Hf₃PdAl₃Ge₂ (space group P6̄2m)
functional: r2SCAN meta-GGA
Pd quadrupolar coupling magnitude: 47.6 MHz
highest-frequency Pd NQR line: 14.3 MHz
Vzz(Al): -1.55 ×10²¹ V/m²
Al-site field-gradient asymmetry parameter: 0.13
Al quadrupolar coupling magnitude: 5.48 MHz
highest-frequency Al NQR line: 1.64 MHz

SrCaPd₂Ga₄ (space group Amm2)
functional: r2SCAN meta-GGA
Ca quadrupolar coupling magnitude: 2.61 MHz
highest-frequency Ca NQR line: 0.506 MHz

GdICl₂ (space group C2/m)
functional: r2SCAN+rVV10
I quadrupolar coupling magnitude: 210 MHz
highest-frequency I NQR line: 62.8 MHz
Vzz(Cl): -3.56 ×10²¹ V/m²
Cl-site field-gradient asymmetry parameter: 0.57
Cl quadrupolar coupling magnitude: 7.02 MHz
highest-frequency Cl NQR line: 3.70 MHz

HfZrRhZn (space group P4mm)
functional: r2SCAN meta-GGA
Zr quadrupolar coupling magnitude: 5.21 MHz
highest-frequency Zr NQR line: 1.56 MHz
Vzz(Rh): -5.81 ×10²¹ V/m²
Rh-site field-gradient asymmetry parameter: 0.00
Vzz(Zn): 1.37 ×10²¹ V/m²
Zn-site field-gradient asymmetry parameter: 0.00

Sr₂MnReN₄ (space group Pmmn)
functional: r2SCAN meta-GGA
Mn quadrupolar coupling magnitude: 9.67 MHz
highest-frequency Mn NQR line: 2.65 MHz
Vzz(Re): -12.4 ×10²¹ V/m²
Re-site field-gradient asymmetry parameter: 0.99
Re quadrupolar coupling magnitude: 581 MHz
highest-frequency Re NQR line: 154 MHz

NiAsSe (space group P2₁/c)
functional: r2SCAN meta-GGA
As quadrupolar coupling magnitude: 147 MHz
highest-frequency As NQR line: 74.5 MHz
Vzz(Se): 13.4 ×10²¹ V/m²
Se-site field-gradient asymmetry parameter: 0.67

Mg₂In₆Bi (space group C2/m)
functional: r2SCAN meta-GGA
Bi quadrupolar coupling magnitude: 341 MHz
highest-frequency Bi NQR line: 56.5 MHz

Y₅Co₂Pd (space group I4/mcm)
functional: r2SCAN meta-GGA
Pd quadrupolar coupling magnitude: 92.4 MHz
highest-frequency Pd NQR line: 26.5 MHz

HfZr₂S₆ (space group C2/m)
functional: r2SCAN+rVV10
Zr quadrupolar coupling magnitude: 2.60 MHz
highest-frequency Zr NQR line: 0.781 MHz

RbTlCu₂I₄ (space group I222)
functional: r2SCAN+rVV10
I quadrupolar coupling magnitude: 454 MHz
highest-frequency I NQR line: 130 MHz

SrNiF6 (space group R-3m)
functional: r2SCAN+U
Ni quadrupolar coupling magnitude: 2.93 MHz
highest-frequency Ni NQR line: 1.46 MHz
Vzz(F): 22.0 ×10²¹ V/m²
F-site field-gradient asymmetry parameter: 0.23

Li₂ZnGeS₄ (space group Pc)
functional: r2SCAN meta-GGA
Ge quadrupolar coupling magnitude: 2.38 MHz
highest-frequency Ge NQR line: 0.381 MHz